Simulation summary

Task: estimate the PBEsol result for 2H-AlP (remark: without LO-TO splitting).
Answer: highest zone-center phonon 433 cm-1

Task: estimate the MACE-MPA-0 (machine-learned potential) result for a sheet of SnSe (biaxial in-plane strain ε = +2.25%) (remark: without LO-TO splitting).
Answer: highest zone-center phonon 191 cm-1